Computed values

formula & symmetry & case & theory & result \\
\hline
BaPd4Ge & C2/m & - & r²SCAN & reflectivity for light of wavelength 450 nm 48 %; reflectivity for light of wavelength 550 nm 48 %; reflectivity for light of wavelength 633 nm 51 %; reflectivity for light of wavelength 650 nm 52 % \\
La8Ir3PtTe4 & R-3m & - & r2SCAN+rVV10 & ε1 at 633 nm 11; Im(ε) at 633 nm 5.2 \\
AcV3(BO3)4 & R3 & - & r2SCAN with spin–orbit coupling & orbital moment per V atom (M ∥ c) -0.028 μ_B; m_orb(V) for M ∥ a -0.028 μ_B \\
Cs2MnNp2S6 & C2/m & neptunium-237 Mössbauer spectra & r2SCAN+rVV10 & chemical isomer shift of neptunium with respect to NpAl2 -4 mm/s \\
CsRbWS4 & P2_1/m & - & r2SCAN with spin–orbit coupling & r2SCAN+SOC band gap 2.41 eV \\
YTa6Sn6 & P6/mmm & - & r²SCAN & average interband ε₂ between 800 and 2500 nm 41 \\
Ca2Cu3Si & Cm & - & r²SCAN & Ca-3d N(EF) per eV per Ca atom 0.41; Cu-3d N(EF) per eV per Cu atom 0.099; Si-3p N(EF) per eV per Si atom 0.63 \\
SrZnMnF6 & P312 & - & r2SCAN+U & bulk modulus divided by modulus of rigidity 2.89; P-wave velocity VP 5.06 km s⁻¹; shear wave velocity 2.46 km s⁻¹; mean sound speed 2.76 km s⁻¹; Debye characteristic temperature 336 K; theoretical minimum κL 0.92 W m⁻¹ K⁻¹ \\
Pd5Pt2Zn4 & C2/m & - & r²SCAN & atomic volume 14 Å³/atom \\
Cs2Pb(TeO3)2 & R-3m & - & r2SCAN shifted to the HSE06 gap & no(589 nm) 2.01; refractive index along the c axis at 589 nm 1.87 \\
CaGaAlSe4 & P4/nbm & - & r2SCAN+rVV10 & atomic volume 25 Å³/atom \\
Sr2VO(PO4)2 & Cc & - & r2SCAN+U & single-crystal elastic constant C11 204 GPa; single-crystal elastic constant C12 58.9 GPa; single-crystal elastic constant C13 77.6 GPa; single-crystal elastic constant C22 236 GPa; single-crystal elastic constant C23 64.7 GPa; single-crystal elastic constant C33 134 GPa \\
VRhGe & Pnma & - & r²SCAN & DOS at EF 0.77 per eV per atom \\
Tl2Pu2TeSe6 & C2/m & - & r2SCAN+rVV10 & average atomic basin volume of thallium from Bader analysis 31.6 Å^3; average atomic basin volume of plutonium from Bader analysis 21.8 Å^3; average atomic basin volume of tellurium from Bader analysis 22.4 Å^3; average atomic basin volume of selenium from Bader analysis 34.6 Å^3 \\
Mg2Rh4InSn & P4/mmm & - & r²SCAN & shear elastic modulus 86.0 GPa; modulus of elasticity 219 GPa; Poisson's ratio (μ) 0.27; ρ_calc 9.28 g/cm³; bulk modulus (K) 160 GPa; universal elastic anisotropy index 0.12 \\
LaIn3Bi2 & C2/c & - & r2SCAN+rVV10 & unscreened intraband plasma energy 3.54 eV; minimum unscreened ħω_p over polarizations 3.33 eV; lowest plasmon energy 11.84 eV; localised surface plasmon Q factor (−ε1/ε2) for 633 nm light 0.61; solar absorptance at zero transmittance 29 %; luminous transmittance of a 10 nm thick film 18 % \\
C24H28B2N16O2Sr & P-1 & - & r2SCAN+rVV10 & bulk modulus divided by modulus of rigidity 2.39; P-wave velocity VP 3.67 km s⁻¹; shear wave velocity 1.90 km s⁻¹; mean sound speed 2.13 km s⁻¹; Debye characteristic temperature 290 K; theoretical minimum κL 0.87 W m⁻¹ K⁻¹ \\
Rb3ScU2Se6 & C2/m & - & r2SCAN+rVV10 & electron DOS effective mass 0.61 mₑ; effective density of states in the conduction band at 300 K 1.2e+19 cm⁻³; ΔE to next CB (same spin) 0.36 eV; energy distance to the bottom of the conduction band of opposite spin 0.30 eV; hole eff. mass 2.3 mₑ; density of states effective mass of holes 5.7 mₑ \\
BaGa2H2 & P-3m1 & - & r²SCAN & plasma energy ħω_p 1.24 eV; root-mean-square Fermi velocity 5.11 ×10⁵ m/s; ρ0 × λ 176 ×10⁻¹⁶ Ω m²; minimum plasma frequency 1.01 eV; Drude plasma energy (maximum over directions) 1.34 eV; ρλ along the most favorable axis 161 ×10⁻¹⁶ Ω m² \\
Ta4CuGaC2 & P-6m2 & - & r²SCAN & atomic volume 14 Å³/atom \\
NpIBr3 & Pmma & - & r2SCAN+rVV10 & energy separation to the next valence band of the same spin 0.06 eV \\
Mn3VSe8 & R-3m & - & r2SCAN+rVV10 & magnetization M 0.8 μ_B/atom \\
Pd3Ag2Zn & Cmmm & - & r²SCAN & imaginary part of the interband dielectric function at 3 eV 8.8; imaginary part of the interband dielectric function at 5 eV 4.5 \\
Y3Co3In & Cmcm & - & r²SCAN & largest sphere-integrated spin magnetic moment 1.39 μ_B \\